{"formula": "gas-phase dissociative ionization e⁻ + iPrOH → OiPr + H⁺ + 2 e⁻", "case": "parent molecule: isopropanol", "xc": "ωB97M-V//ωB97X-D3(BJ)", "thermochemical threshold energy at 0 K [eV]": 17.88}
{"formula": "perovskite cell of 8 SrTiO3 units with 4 of its strontium atoms replaced by calcium", "case": "single SQS, (001) film under +1% biaxial strain, space group Pm, pseudocubic axes a ≤ b", "xc": "DFT (PBEsol)", "remark": "not checked against measurements; the perovskite cell's tilts and polarity may come from its cation order; for one orientation of the dopants; omits the quantum motion that keeps real SrTiO3 non-polar; includes local shifts around the defects", "mean polar displacement of Ti along a [Å]": 0.157, "mean polar displacement of Ti along b [Å]": 0.084, "mean polar displacement of Ti along c [Å]": 0.000}
{"formula": "surface reaction CH3CCH2(ads) + O(ads) → CH3CCH(ads) + OH(ads) on Mo(110)", "xc": "RPBE//rev-vdW-DF2", "remark": "not checked against measurements", "reaction energy (each species adsorbed separately) [eV]": -0.10}
{"formula": "alpha-quartz SiO2", "sg": "P3221", "case": "Pd on Si's site, net spin 2 μB at charge 0 and 1 μB at charge -1, in a metastable form at charge 0", "xc": "DFT (r2SCAN)", "remark": "a lower state was found", "mass-weighted displacement ΔQ between the charge states (0/-1) [amu^½ Å]": 4.31, "largest displacement of an atom between the charge states (0/-1) [Å]": 0.34}
{"formula": "monoclinic (P21/c) HfO2 with Co on 9.38% of the cation sites and compensating vacancies on 4.69% of the O sites", "case": "stress-free, one quasi-random Hf29Co3O61 cell", "xc": "DFT-LDA", "remark": "not checked against measurements", "calculated band gap (counting any defect levels) [eV]": 0.31}
{"formula": "alpha-Al2O3", "sg": "R-3c", "case": "interstitial O next to interstitial O, charge +1, spin 1/2, about C1 symmetry, nucleus: Al with 6 O at 1.77 to 1.98 Å, 1.77 Å from the atom with the most spin", "xc": "PBEsol on HSE06 geometries", "quadrupole coupling eQVzz/h of ²⁷Al [MHz]": -12.6, "net spin on the atom (in its Voronoi cell) [electrons]": -0.003}
{"formula": "Σ15 (5-12)[11-2] symmetric tilt grain boundary in fcc Ir", "xc": "RPBE", "remark": "the same calculation in r2SCAN missed its lab check", "grain boundary energy [J/m²]": 1.696}
{"formula": "free-standing (011) slab of monoclinic (P21/c) Hf0.5Zr0.5O2 with 16 cation layers", "case": "alternating Hf/Zr atomic layers, clean surfaces", "xc": "PBEsol on r2SCAN+rVV10 geometries", "remark": "not checked against measurements", "surface energy (mean of both faces) [J/m²]": 1.56, "energy relative to the bulk monoclinic (P21/c) phase [meV per cation]": 228.4, "magnitude of the difference between its faces' vacuum levels [eV]": 0.03}
{"formula": "Zn(C2H5)2/Pt(111) (clean surface)", "case": "coverage 0.94 per nm², reacted: split into ZnC2H5 (on Pt) and C2H5 (on Pt), 1 Zn-C bond opened", "xc": "r2SCAN+rVV10", "shortest bond from adsorbate Zn to surface Pt [Å]": 2.55, "shortest bond from adsorbate C to surface Pt [Å]": 2.07}
{"formula": "the gas-phase dissociative ionization e⁻ + SiH3(iPr-amd) → SiH3⁺ + iPr-amd + 2 e⁻", "case": "iPr-amd: N,N'-diisopropylacetamidinato", "xc": "r2SCAN-D4//ωB97X-D3(BJ)", "remark": "not checked against measurements", "thermochemical threshold energy at 0 K [eV]": 11.87}
{"formula": "indium gallium zinc oxide (InGaZnO4)", "sg": "#10", "case": "Li_Zn-N_O complex, Ga and Zn ordered in rows, charge -1, spin 1/2, on the O site with 2 Ga and 2 Zn at a mean 2.03 Å, about Cs symmetry, nucleus: Zn with 1 N at 1.96 Å and 3 O at 1.98 to 2.05 Å, 1.96 Å from the atom with the most spin", "xc": "r2SCAN on HSE06 geometries", "quadrupole coupling eQVzz/h of ⁶⁷Zn [MHz]": -15.8, "net spin on the atom (in its Voronoi cell) [electrons]": 0.004}
{"formula": "rupture of the silicon-silicon bond of SiH2-SiH2 by the aqueous HF2⁻ anion in the SiH2(SiH2)4 ring used to model amorphous silicon", "case": "associative pathway, 3 additional explicit waters, etchant concentration 1 mol/L", "xc": "PBE0-D3(BJ)/SMD//B3LYP-D4", "remark": "this method missed its lab check; rough, as its top isn't a saddle", "Gibbs energy barrier at 25 °C (largest rise from the reactants or any minimum reached first) [kJ/mol]": 92.8, "log10 of the Eyring rate per bond in s⁻¹ (25 °C, 1 mol/L of etchant)": -3.5}